Simulation summary

tetragonal BiOBr (P4/nmm), neutral Br vacancy, 24-atom cell, from the pure elements | r2SCAN+D4 (remark: doubtful: it includes the strain energy of another functional's geometry) | defect formation energy 3.42 eV
Ge₂SbScSe₅ (P3m1) | HSEsol | calculated E_g^dir 0.897 eV
AgW₄ (I4/mmm) | LDA (remark: doubtful: it includes the strain energy of another functional's geometry) | formation energy per atom 0.44 eV per atom
NaHg2 (P6/mmm), (10-10) surface, 13.5 Å film | revPBE | density of states N(E) averaged over approximately E_F ± 0.2 eV 0.350 states/eV per atom